ωB97M-V/SMD//B3LYP-D4 with 12 explicit outer waters predicts that the aqueous deprotonation HSO4⁻ → SO4²⁻ + H⁺ (ligand, in any protonation state: sulfate) (remark: the method's mean absolute error on like measurements is 1.1 log units) has a pKa at 25 °C of 2.5 and a standard Gibbs energy of reaction at 25 °C of 14.0 kJ/mol.
DLPNO-CCSD(T)/CBS//B3LYP-D4 plus ωB97M-V/SMD solvation with no outer waters and a literature proton hydration energy gives the acid–base equilibrium [Cd(C3H4N2)(H2O)5]²⁺ ⇌ H⁺ + [Cd(C3H4N2)(OH)(H2O)4]⁺ in aqueous medium (ligand, in any protonation state: imidazole) (remark: the same calculation in ωB97M-V/SMD missed its lab check; the method's mean absolute error on like measurements is 4.4 log units) a pKa at 25 °C of 11.3.
ωB97M-V/SMD//B3LYP-D4 with 12 explicit outer waters predicts that the acid–base equilibrium [RuO(H2O)5]²⁺ ⇌ H⁺ + [Ru(OH)3(H2O)3]⁺ in aqueous medium (remark: this method missed its lab check; the method's mean absolute error on like measurements is 1.6 log units) has a pKa at 25 °C of 1.5 and a standard Gibbs energy of reaction at 25 °C of 8.4 kJ/mol.
LC-ωPBE-D3(BJ)/SMD//B3LYP-D4 with no outer waters and a literature proton hydration energy gives the reaction [CdCl2(H2O)4](aq) ⇌ [CdCl2(OH)(H2O)2]⁻(aq) + H2O + H⁺(aq) (remark: the same calculation in ωB97M-V/SMD missed its lab check; the method's mean absolute error on like measurements is 4.1 log units) a pKa at 25 °C of 11.6.
r2SCAN-D4/SMD//B3LYP-D4 with no outer waters and a literature proton hydration energy predicts that H⁺ release from aqueous [Ga(C2O4)(H2O)4]⁺ to form dissolved [Ga(C2O4)(OH)(H2O)3] (ligand, in any protonation state: oxalate) (remark: the same calculation in ωB97M-V/SMD missed its lab check; the method's mean absolute error on like measurements is 4.0 log units) has a pKa at 25 °C of -0.4.
LC-ωPBE-D3(BJ)/SMD//B3LYP-D4 with no outer waters and a literature proton hydration energy gives the solution-phase equilibrium [Fe(NH3)(H2O)5]²⁺ ⇌ [Fe(NH3)(OH)(H2O)3]⁺ + H⁺ + H2O (solvent: water) (remark: the same calculation in ωB97M-V/SMD missed its lab check; the method's mean absolute error on like measurements is 4.1 log units) a pKa at 25 °C of 9.1.
ωB97M-V/C-PCM//B3LYP-D4 with no outer waters and a literature proton hydration energy predicts that the acid–base equilibrium [GaF(H2O)5]²⁺ ⇌ H⁺ + [GaF(OH)(H2O)4]⁺ in aqueous medium (remark: the same calculation in ωB97M-V/SMD missed its lab check) has a pKa at 25 °C of -8.5.
LC-ωPBE-D3(BJ)/SMD//B3LYP-D4 with no outer waters and a literature proton hydration energy gives the aqueous equilibrium [SbCl(OH)2] + H2O ⇌ [SbCl(OH)3]⁻ + H⁺ (remark: the same calculation in ωB97M-V/SMD missed its lab check; the method's mean absolute error on like measurements is 4.1 log units) a pKa at 25 °C of 7.4.